DFT results

Q: What does DFT-PBEsol give for In$_{5}$GaN$_{6}$ (Cm) (-0.8% uniaxial deformation along [001]) (remark: doubtful: the gap is so narrow that the bands may be crossed or inverted)?
A: The calculated band gap is 0.14 eV.

Task: estimate the DFT (LDA) result for MoGeSi (Cmcm) (under biaxial strain of +2% in the (010) plane).
Answer: calculated band gap 0.00 eV

Q: What does DFT-PBE give for LiZrPt$_{2}$ (Fm-3m)?
A: The calculated band gap is 0.00 eV.

Q: What does DFT-HSE06 give for zinc-blende InP (F-43m) (-1.2% biaxial strain in the (110) plane)?
A: The calculated band gap is 1.13 eV.
As measured, unstrained InP (zincblende, F-43m) has a band gap of 1.42 eV (direct).

Q: What does DFT-r2SCAN give for CaMg$_{2}$Bi$_{2}$ (P-3m1)?
A: The calculated band gap is 1.12 eV.

Q: What does PBE+D3(BJ) give for Li4SiGeO6 (Cm) (-2.4% uniaxial strain along [001])?
A: The calculated band gap is 4.32 eV.

Task: estimate the B3LYP result for HfSn$_{3}$S$_{7}$Se (Pm) (+2% uniaxial deformation along [100]) (remark: doubtful: the step to a band edge, which was taken from another method's bands, may not hold here).
Answer: calculated band gap 0.81 eV

Task: estimate the DFT-HSE06 result for Pb$_{3}$CdSSe$_{3}$ (R3m) (under biaxial strain of -1% in the (0001) plane).
Answer: calculated band gap 0.87 eV

Task: estimate the DFT-PBE result for K$_{3}$NaCu$_{4}$Mo$_{4}$N$_{8}$ (I-4m2) (at p = 4.5 GPa).
Answer: calculated band gap 0.00 eV

Task: estimate the LAK result for CaCoSi2O6 (C2/c) (spins ferromagnetic) (remark: doubtful).
Answer: calculated band gap 0.18 eV

Task: estimate the PBE+SOC result for rock-salt CaSe (Fm-3m).
Answer: calculated band gap 2.15 eV
As measured, CaSe (Fm-3m) has a band gap of 3.85 eV (NaCl type, single crystal, 2 K, indirect, X conduction band to Γ valence band).

Q: What does DFT-PBE give for Ru$_{4}$Co (R-3m) ((0001) plane strained biaxially by +2.4%, remaining dimensions unchanged)?
A: The calculated band gap is 0.00 eV.